With r2SCAN+rVV10, we obtain for hexagonal Cr$_{2}$AlC (0001) grown on rhombohedral InSe (0001) (remark: this method failed a lab check: work of separation) a work of separation of 1.77 J/m².

Calculations on P6/mmm BaAg5(11-21) on C2/m Hf2Te(100) with r2SCAN+rVV10 yield a work of separation of 1.48 J/m², a shortest distance across of 2.78 Å and a contact potential of -0.78 eV.

With r2SCAN+rVV10 with HSE06 band edges, we obtain for the BaSnF6 (10-10)/monoclinic HfZrO4 (001) [ferroelectric hafnia (100)] heterojunction a valence offset (film less substrate) of -3.32 eV and a conduction offset (film less substrate) of -1.29 eV.

With r2SCAN+rVV10, we obtain for cubic NiAl (110) grown on monoclinic ZnV$_{2}$O$_{6}$ (001) (remark: this method failed a lab check: work of separation) a work of separation of 1.08 J/m².

With r2SCAN+rVV10, we obtain for Pna21 ZnCl2(110) on P-3m1 MgAl2C2(0001) a work of separation of 0.80 J/m², a shortest distance across of 1.99 Å and an interface dipole of 1.69 eV.

Calculations on Mg$_{0.5}$Zn$_{0.5}$S/Mg$_{0.3125}$Zn$_{0.6875}$S, (001) orientation, at the in-plane lattice constant of GaAs with HSE06 + spin-orbit coupling yield an electron barrier from the first layer into the second of -0.138 eV, a hole barrier from the first layer into the second of -0.210 eV, a calculated first layer's gap of 3.698 eV and a calculated second layer's gap of 3.350 eV.

Calculations on the orthorhombic Rh$_{2}$S$_{3}$ (100)/defect chalcopyrite ZnAl$_{2}$Te$_{4}$ (100) heterointerface with r2SCAN+rVV10 with HSE06 band edges yield a valence offset (film less substrate) of 1.22 eV and a conduction offset (film less substrate) of 0.17 eV.

With r2SCAN meta-GGA, we obtain for a Sn$_{3}$Ni/amorphous ZrO$_{2}$ gate stack (remark: a learned potential made the glass) a work function of the parted electrode of 4.302 eV and a unrelaxed work of separation of 0.382 J/m².

Calculations on P-4m2 AlInAs2(100) [zincblende (110)] on P21/c As2Se3(010) with r2SCAN+rVV10 with HSE06 band edges yield a valence offset (film less substrate) of 0.34 eV and a conduction offset (film less substrate) of -0.23 eV.

With r2SCAN+rVV10, we obtain for cubic MgAg (100) grown on orthorhombic AlGaN$_{2}$ (010) [wurtzite (10-10)] (remark: this method failed a lab check: work of separation) a work of separation of 1.85 J/m².

Calculations on the SiGe/amorphous Al$_{2}$Sr$_{2}$O$_{5}$ interface with r2SCAN with hybrid band edges (remark: a learned potential made the glass; this method failed its lab check) yield an electron barrier of 2.245 eV and a hole barrier of 3.019 eV.

Calculations on a film of Al (001) on Li-ended LiAlO$_{2}$ (101) with r2SCAN+rVV10 with HSE06 band edges yield an electron barrier of 2.68 eV.

With HSE06 + spin-orbit coupling, we obtain for InAs/Al$_{0.25}$Ga$_{0.75}$As$_{0.125}$Sb$_{0.875}$, (110) orientation, at the in-plane lattice constant of InAs an electron barrier from the first layer into the second of 0.996 eV, a hole barrier from the first layer into the second of -0.471 eV, a calculated first layer's gap of 0.300 eV and a calculated second layer's gap of 0.826 eV.

Calculations on interfacial tin impurity on silicon lattice sites, NiSi(100) on Si(111) (0.65×10¹⁴ cm⁻²) with r2SCAN meta-GGA (remark: an idealized interface; this method failed its lab check) yield a shift of the electron barrier (doped less clean) of -0.02 eV.

With r2SCAN with HSE06 band edges, we obtain for the Ge (111)/Mo$_{3}$Ga interface (remark: this method failed its lab check) an electron barrier of 0.54 eV and a hole barrier of 0.12 eV.

Calculations on the H-terminated diamond (111)/TiAl$_{3}$ interface with r2SCAN meta-GGA yield an interface energy of 0.66 J/m².

With r2SCAN meta-GGA, we obtain for crystalline Ta3ScN4 on amorphous Al2O3 (remark: a learned potential made the glass; this method failed its lab check) an effective work function of 4.477 eV.

Calculations on crystalline Hf3MoC4 on amorphous Al2O3 with r2SCAN meta-GGA (remark: a learned potential made the glass) yield a work function of the parted electrode of 3.466 eV and a unrelaxed work of separation of 1.510 J/m².

With r2SCAN with HSE06 band edges, we obtain for AuGa on CdSe(000-1) (remark: this method failed its lab check) an electron barrier of -0.18 eV and a hole barrier of 1.59 eV.

With r2SCAN meta-GGA, we obtain for the GaP (100)/TiCu$_{2}$Al interface an interface energy of 0.94 J/m².

With r2SCAN meta-GGA, we obtain for the 3C-SiC (110)/Nb$_{3}$Ga$_{2}$ interface an interface energy of 2.60 J/m².

With r2SCAN+rVV10, we obtain for tetragonal Zr$_{9}$S$_{2}$ (101) grown on fcc Ag (110) a work of separation of 2.75 J/m², a shortest distance across of 2.67 Å and a contact potential of -0.83 eV.

Calculations on Ga0.3125In0.6875P/Ga0.0625Al0.9375As, (110) orientation, at the in-plane lattice constant of Ga0.0625Al0.9375As with HSE06 + spin-orbit coupling yield an electron barrier from the first layer into the second of 0.142 eV, a hole barrier from the first layer into the second of 0.159 eV, a calculated first layer's gap of 1.689 eV and a calculated second layer's gap of 1.989 eV.

Calculations on cubic NbO (110) grown on C15 HfMo$_{2}$ (110) with r2SCAN+rVV10 yield a work of separation of 4.02 J/m², a shortest distance across of 2.14 Å and a contact potential of -1.45 eV.

With r2SCAN+rVV10 with HSE06 band edges, we obtain for hexagonal V$_{2}$AlC (10$\bar{1}$0) on top of cubic SrS (100) (remark: this method failed a lab check: a barrier's change between two metals on one substrate) an electron barrier of 0.64 eV and a hole barrier of 2.77 eV.

With r2SCAN+rVV10, we obtain for C15 LuIr$_{2}$ (100) grown on tetragonal WO$_{3}$ (001) (remark: this method failed a lab check: work of separation) a work of separation of 2.94 J/m².

With r2SCAN+rVV10, we obtain for hexagonal TaB$_{2}$ (0001) grown on tetragonal SnO (001) (remark: this method failed a lab check: work of separation) a work of separation of 1.79 J/m².

With r2SCAN meta-GGA, we obtain for the CdS (000$\bar{1}$)/ZrGe$_{2}$ interface an interface energy of -1.04 J/m².

Calculations on the pyrite-type RuSe$_{2}$ (100)/PbFCl-type NdOCl (001) heterointerface with r2SCAN+rVV10 with HSE06 band edges (remark: 4f levels left out) yield a valence offset (film less substrate) of 2.30 eV and a conduction offset (film less substrate) of -2.41 eV.

Calculations on cubic LaH$_{2}$ (111) grown on rhombohedral KTbS$_{2}$ (0001) with r2SCAN+rVV10 yield a shortest distance across of 2.79 Å and an interface dipole of 1.68 eV.

With r2SCAN with HSE06 band edges, we obtain for a Pd$_{3}$Pt/amorphous Al$_{2}$O$_{3}$ gate stack (remark: a learned potential made the glass; doubtful) a hole barrier of 3.25 eV.

Calculations on cubic ZnSe (110) grown on hexagonal MoSe$_{2}$ (0001) with r2SCAN+rVV10 yield a work of separation of 0.24 J/m², a shortest distance across of 3.54 Å and an interface dipole of 0.02 eV.